DFT results

cubic Ta2Ga2Cu3CaO12 (Pn-3, cubic) by r2SCAN+U → field gradient Vzz (Ca) 0.00 ×10²¹ V/m², field gradient Vzz (Cu) -11.0 ×10²¹ V/m², field gradient's asymmetry (Cu) 0.17, quadrupole coupling size (Cu) 58.8 MHz, highest NQR line (Cu) 29.5 MHz, field gradient Vzz (Ga) -0.49 ×10²¹ V/m²
SrRhPdSn2 (P4/nmm) by DFT (r2SCAN) → field gradient Vzz (Sr) 1.11 ×10²¹ V/m², field gradient's asymmetry (Sr) 0.00, quadrupole coupling size (Sr) 8.22 MHz, highest NQR line (Sr) 1.37 MHz, field gradient Vzz (Rh) -0.39 ×10²¹ V/m², field gradient's asymmetry (Rh) 0.00